First-principles data

The reaction O-H* + MoCl5 → O-MoCl4* + HCl at a full inhibitor layer of acetylacetone (enol) (bound by Hacac + OH* → C5H7O2* + H2O; 3.3 per nm²) on amorphous HfO2 with 6.7 OH/nm² (1.19 nm² cell) was studied in optB88-vdW//r²SCAN+rVV10 (remark: not checked against measurements; from a constrained structure, not a true saddle; one patch of a glass that a learned potential made), where its transition-state energy (relative to the separated reactants) equals 0.07 eV and its shift of the transition-state energy by the inhibitor (inhibited less uninhibited surface, each at its best site) equals 1.95 eV.